Computed values

When Ba$_5$Pt$_2$Zn$_5$ (space group #12) is calculated with r²SCAN, the imaginary part of the interband dielectric function at 3 eV is 6.7 and the imaginary part of the interband dielectric function at 5 eV is 2.9.